First-principles data

Compound, System, Method, Remark, Result
near-interface O vacancy in SiO2/4H-SiC(1-100), "2.0 Å into the amorphous SiO2 from interface 1, at a site bonded to 2 Si", hybrid DFT (HSE06), one site in one model; the carrier is trapped on other atoms nearby; this method missed its lab check, "isotropic C-13 hyperfine coupling of the atom with the largest spin density, charge state -1 172.2 MHz"
C on O's site with added H near the interface of amorphous SiO2 on amorphous InGaZnO4, 2.2 Å into the amorphous InGaZnO4 from interface 2, hybrid DFT (HSE06), one site in one model; this method missed its lab check, "isotropic C-13 hyperfine coupling of the atom with the largest spin density, charge state 0 58.2 MHz"